Simulation summary

trigonal BaLaAu2Sn2 (P-3m1) (+1% uniaxial deformation along [0001]) was studied in HSE06 hybrid DFT, where its theoretical band gap equals 0.00 eV.
Within DFT (PBEsol), L12 VPt3 (+2% uniaxial deformation along [111]) (remark: doubtful) is found to have a mean Fermi velocity of 2.480 10⁵ m/s.
tetragonal TiCoAgCu (P4mm) (under an applied pressure of 4 GPa) was studied in r2SCAN+rVV10, where its density of states within about 0.2 eV of the Fermi level equals 0.856 states/eV per atom and its mean Fermi velocity equals 2.353 10⁵ m/s.
Within PET-OMat-S (machine-learned potential), orthorhombic GaAl2P3 (Pmn2_1) is found to have a mean lattice thermal conductivity at 300 K of 33.78 W/(m K) and a mean lattice thermal conductivity at 300 K with a single isotope of each element of 34.39 W/(m K).
orthorhombic ordered In0.75Ga0.25P (Amm2) was studied in r2SCAN+D3(BJ)-ATM, where its volume equals 25.4 Å³/atom.
Within DFT (PBEsol), full-Heusler ZrRu2Sn (-1% equibiaxial strain in (001)) is found to have a density of states within about 0.2 eV of the Fermi level of 0.104 states/eV per atom, an energy relative to the unstrained cell of 4.036 meV/atom and a mean in-plane stress, positive in tension of -3.983 GPa.
Mg4SO3 (Amm2) was studied in r2SCAN meta-GGA, where its highest zone-centre vibration of the computed cell equals 600.2 cm⁻¹ and its energy of mixing from MgS and MgO in the P42/mnm structure equals 123.9 meV/atom.
Within r2SCAN meta-GGA, tetragonal Ba2AlTaO6 (P4/mmm) (remark: doubtful) is found to have a mean electron mass of 0.44 m_e.
Within MACE-MPA-0 (machine-learned potential), LaY2LuO6 (P3m1) (remark: without LO-TO splitting) is found to have a top optical phonon of 555 cm-1.
cubic Zn2Si (Fm-3m) (+2% equibiaxial strain in (001)) was studied in OFR2, where its density of states within about 0.2 eV of the Fermi level equals 0.212 states/eV per atom, its mean Fermi velocity equals 9.775 10⁵ m/s, its energy relative to the unstrained cell equals 3.517 meV/atom and its mean in-plane stress, positive in tension equals 1.480 GPa.
NbRh3Ga2 (P4/mmm) (on the lattice of VRh3Ga2) was studied in HSE06 hybrid DFT, where its lowest optical phonon at the zone centre (negative if imaginary) equals 107.7 cm⁻¹.
Within HSE06 hybrid DFT, orthorhombic FeCo3Ni2Zn2N2 (Fmmm) is found to have a theoretical band gap of 0.00 eV.
rhombohedral ordered PbSi1.5Ge2.5 (R3m) (lattice parameters set to Sn2Si3Ge5 values) was studied in HISS+SOC, where its theoretical band gap equals 0.00 eV.
Within r2SCAN meta-GGA, rhombohedral CaAl2As2 (R-3m) (remark: without LO-TO splitting) is found to have a top optical phonon of 430 cm-1.
Experimentally, unstrained ZnTe (cubic, F-43m) has a band gap of 2.28 eV (300 K, direct). zinc-blende ZnTe (-1.5% biaxial (001) strain at constant perpendicular cell length) was studied in DD-RSH-CAM, where its theoretical smallest direct gap equals 2.756 eV.
Within B1WC, monoclinic PbHgTeSe (Cm) is found to have a theoretical band gap of 1.42 eV.